{"compound": "AgTmSe2", "space_group": "R-3m, No. 166", "method": "SevenNet-l3i5 (machine-learned potential)", "remark": "doubtful: it relaxed to a cell whose proportions differ from the given one's by over 8%", "volume [Å³ per atom]": 24}
{"compound": "BaLi4Sb2", "space_group": "R-3m, No. 166", "method": "TASK", "median energy of the optical transitions [eV]": 4.828}
{"compound": "Rb4Te3Se", "space_group": "Pm, No. 6", "system": "ε_biax = -3% in the (001) plane", "method": "r²SCAN", "hole mass (harmonic mean over directions) [m_e]": 0.642, "energy relative to the unstrained cell [meV/atom]": 6.891, "mean in-plane stress, positive in tension [GPa]": -1.014}
{"compound": "C2Cl4N3P", "space_group": "Cmcm, No. 63", "system": "-3% axial strain along [001] at fixed cross-section", "method": "rVV10", "hole mass (harmonic mean over directions) [m_e]": 1.703, "energy relative to the unstrained cell [meV/atom]": 2.518, "uniaxial stress, positive in tension [GPa]": -1.582}
{"compound": "Hf2ZrN2", "space_group": "R3m, No. 160", "method": "PET-OMat-S (machine-learned potential)", "bulk modulus [GPa]": 188}
{"compound": "PtNi2Al4", "space_group": "R-3m, No. 166", "method": "PBEsol", "formation energy [eV per atom]": -0.5}
{"compound": "C24H10F24N10Co2", "space_group": "P-1, No. 2", "method": "rVV10", "remark": "without LO-TO splitting", "highest zone-center phonon [cm⁻¹]": 3221}
{"compound": "SrZn2Sb2", "space_group": "P-3m1", "system": "-1.2% uniaxial strain along [1-100]", "method": "PBEsol", "density of states within about 0.2 eV of the Fermi level [states/eV per atom]": 0.042, "energy relative to the unstrained cell [meV/atom]": 0.946, "uniaxial stress, positive in tension [GPa]": -0.898}